Computed values

| compound | space group | system | theory | remark | result |
|---|---|---|---|---|---|
| AgAl3As2Te2 | P-4m2 | - | DFT-r2SCAN | - | magnetization M 0.00 μ_B/atom |
| SrCa(O$_{2}$)$_{2}$ | #123 | - | r²SCAN+rVV10 | - | ΔE$_{f}$ -2.13 eV per atom |
| TiNi$_{6}$Ga | #123 | - | DFT-r2SCAN | - | volume 11.2 Å^3/atom |
| (103)-oriented lanthanum oxytelluride surface | #139 | - | r²SCAN+rVV10 | - | E$_{vac}$ − E$_{VBM}$ 3.69 eV |
| Sr4Se3S | R-3m | - | G₀W₀@r²SCAN (with r²SCAN's spin-orbit coupling added) | - | calculated lowest direct G₀W₀ quasiparticle gap including SOC 4.52 eV; calculated direct QP gap minus fundamental QP gap (G_0W_0, SOC included) 0.61 eV |
| 2H-SnS2 | P-3m1 | - | a model fitted to full electron-phonon transport (PBEsol, on bands fitted to HSE06's) | - | maximum n-type power factor (direction-averaged, from a model fitted to full matrix elements) 12 μW/(cm K²) |
| Ta$_{3}$C$_{2}$O | #12 | - | DFT-r2SCAN | - | transport spin polarization (negative if minority spins dominate) 0.00 %; minimum plasma frequency over all directions 2.93 eV; maximum plasma frequency over all directions 5.85 eV; product of bulk resistivity and electron mean free path 14.2 10⁻¹⁶ Ω m²; ρλ along the best axis 9.6 10⁻¹⁶ Ω m²; ρ$_{0λ}$ along the worst transport axis 30.0 10⁻¹⁶ Ω m² |
| zircon gadolinium orthovanadate | - | gap: HSE06, wavelength: 220, period: 100, width: 30, height: 150 | Meep, on r²SCAN+U with the gap of HSE06 | - | wire-grid polarization extinction ratio (PER) at 220 nm 27.7 dB; wire-grid pass-axis transmission (220 nm) 36 % |
| InAl$_{2}$N$_{3}$ | #186 | temperature: 300, mass of: In, mass: 27.0 | Boltzmann equation in r²SCAN, with In's mass set to 27 | - | κ$_{l}$,avg (300 K, BTE, r2SCAN, mass of one element modified) 111.69 W/(m K); lattice thermal conductivity along the most conductive direction at 300 K (BTE, r2SCAN, atomic mass of one element changed) 129.68 W/(m K); smallest principal component of the lattice thermal conductivity tensor at 300 K from the Boltzmann transport equation with r²SCAN and a modified mass for one element 75.73 W/(m K); lattice thermal conductivity anisotropy κ$_{max}$/κ$_{min}$ at 300 K with one element's mass changed (BTE, r2SCAN) 1.71; r2SCAN BTE isotope-pure κ$_{ph}$ at T = 300 K, averaged over directions, with one element assigned a different mass 111.89 W/(m K); mean relative phonon linewidth at 300 K (BTE, r2SCAN, one element's mass changed) 0.30 % |
| Zr$_{4}$N | #64 | - | DFT-r2SCAN | - | magnetization M 0.00 μ_B/atom |
| (010)-oriented Hg$_{2}$CdTe$_{3}$ surface | #9 | - | r²SCAN+rVV10 | perhaps lowered by a distortion | γ$_{surf}$ 0.31 J/m² |
| Te2O5 | P21 | - | DD-r²SCANH with spin-orbit coupling | - | calculated E$_{gap}$ 4.14 eV |
| Sc$_{3}$P$_{2}$ | #62 | - | DFT-r2SCAN | - | theoretical density 3.46 g/cm^3; energy relative to competing phases -24 meV/atom; cohesive energy 5.20 eV per atom; DOS at the Fermi level 0.51 per eV per atom |
| Ti3Nb2Ge3 | P63/mcm | - | anisotropic Eliashberg theory in r²SCAN | - | T$_{c}$ (anisotropic Eliashberg, r2SCAN, any SOC correction included) 0.6 K |
| Zr3PtC | Cmcm | (011) surface | DFT-r2SCAN | - | E$_{vac}$ − E$_{F}$ 3.66 eV |
| K$_{2}$GeAs$_{2}$ | #72 | - | ensemble Monte Carlo (on r²SCAN's valleys corrected by HSE06) | with couplings borrowed from higher states | electron drift mobility in the field direction from Monte Carlo simulation at 600 K 4 cm² V⁻¹ s⁻¹; average energy per electron at 600 K in an electric field of 100 kV/cm 0.086 eV; average electron velocity over the first 50 nm at 100 kV/cm and 600 K 0.03 10⁷ cm/s; electron drift velocity v$_{d}$ (E = 100 kV/cm, T = 600 K) 0.04 10⁷ cm/s |